Task: estimate the DFT-PBEsol result for tetragonal HfTi2N3 (I4/mmm, No. 139) (+2.4% biaxial strain in (100), no Poisson relaxation).
Answer: density of states within about 0.2 eV of the Fermi level 0.382 states/eV per atom, energy relative to the unstrained cell 22.47 meV/atom and mean in-plane stress, positive in tension 14.32 GPa

Task: estimate the PET-OMat-S (machine-learned potential) result for monoclinic TaNbO5 (Pm, No. 6) (+2% biaxial strain parallel to (001)).
Answer: volume 14.7 Å³/atom

Q: What does r2SCAN+rVV10 give for tetragonal Pb2ZnF6 (I4/mmm, No. 139) (at 2.5 gigapascals)?
A: The volume is 13.1 Å³/atom.

Q: What does DFT-PBEsol give for 8H-ZnS (+1.2% biaxial strain parallel to (0001))?
A: The hole mass (harmonic mean over directions) is 0.362 m_e, the energy relative to the unstrained cell is 2.421 meV/atom and the mean in-plane stress, positive in tension is 1.833 GPa.
In experiments on unstrained ZnS (phase not stated), the hole mass is 0.59 m_e.